According to r²SCAN, an O atom (bonded to 2 In and 1 Zn; 3.66 Å from the defect) at an O vacancy with two H 4.1 and 4.2 Å away (charge 0; as two H on metals; the missing O was bonded to 4 In; the metals nearest to the vacant site are In at 2.3 Å, In at 2.6 Å, In at 2.6 Å, In at 2.8 Å and Zn at 3.0 Å) in amorphous In-Zn oxide (In:Zn = 1:2) (remark: not checked against measurements; a learned potential made the glass; with the core hole its sign may differ) has an initial-state chemical shift of the O 1s binding energy from its mean in the defect-free film of -0.50 eV and a ΔEB(O 1s, initial state) with respect to the same site in the defect-free cell of -0.04 eV.
According to r²SCAN, an O atom (bonded to 1 In and 2 Ga; 3.98 Å from the defect) at an O vacancy holding one H (charge -1; as H on metal; the missing O was bonded to 1 In, 1 Ga and 1 Zn; nearest metals Zn at 1.9 Å, Ga at 1.9 Å, In at 2.2 Å, Ga at 3.2 Å and In at 3.7 Å) in non-crystalline In–Ga–Zn oxide with [In]:[Ga]:[Zn] = 3:2:1 (remark: not checked against measurements; a learned potential made the glass; metals trap two of the electrons, and in HSE06 such forms are almost never as stable as charge +1; without the cell's charged background, about 0.2 eV higher per unit of positive charge; with the core hole its sign may differ) has an initial-state chemical shift of the O 1s binding energy from its mean in the defect-free film of 0.17 eV and a ΔEB(O 1s, initial state) with respect to the same site in the defect-free cell of -0.23 eV.
At the r²SCAN level, an O atom (bonded to 2 Ga and 1 Zn; 3.64 Å from the defect) at an O vacancy holding one H (charge +1; as H on metal; the missing O was bonded to 2 Ga and 1 Zn; nearest metals Ga at 1.8 Å, Zn at 2.1 Å, Ga at 2.7 Å, Ga at 3.6 Å and Ga at 3.6 Å) in amorphous Ga-Zn mixed oxide with a molar Ga-to-Zn ratio of 2:1 (remark: not checked against measurements; a learned potential made the glass; without the cell's charged background, about 0.2 eV higher per unit of positive charge; with the core hole its sign may differ) shows an initial-state chemical shift of the O 1s binding energy from its mean in the defect-free film of 0.28 eV and a ΔEB(O 1s, initial state) with respect to the same site in the defect-free cell of 0.01 eV.
At the r²SCAN level, an O atom (bonded to 4 In; 3.72 Å from the defect) at an O vacancy holding one H (charge +1; as H on metal; the missing O was bonded to 4 In; nearest metals In at 2.0 Å, In at 2.3 Å, In at 2.5 Å, In at 2.9 Å and Zn at 3.4 Å) in amorphous In-Zn oxide (In:Zn = 5:1) (remark: not checked against measurements; a learned potential made the glass; without the cell's charged background, about 0.2 eV higher per unit of positive charge; with the core hole its sign may differ) shows an initial-state chemical shift of the O 1s binding energy from its mean in the defect-free film of 0.25 eV and a ΔEB(O 1s, initial state) with respect to the same site in the defect-free cell of 0.09 eV.